Task: estimate the PBE0 result for cubic CaF2 [Fm-3m, #225].
Answer: formation energy -4.1 eV per atom
Measurements on CaF2 (Fm-3m) find a formation enthalpy of -290.2 kcal/mol (298 K).

Task: estimate the r²SCAN result for Cd8Zn3RuTe12 [P1].
Answer: formation energy -0.4 eV per atom

Task: estimate the r²SCAN result for hexagonal S4V3 [P63/m, #176].
Answer: formation energy -1.3 eV per atom

Q: What does r²SCAN+rVV10 give for monoclinic PdRh2Te6 [C2/m, #12]?
A: The formation energy is -0.4 eV per atom.